Within r²SCAN+rVV10, Tl3LaTe3 (space group R3c) is found to have a density of 7.65 g/cm³ and an E_coh per atom of 3.56 eV per atom.
Within r²SCAN, Rb2AgF6 (space group I4/mmm) is found to have a density of 4.12 g/cm³ and an E_coh per atom of 3.08 eV per atom.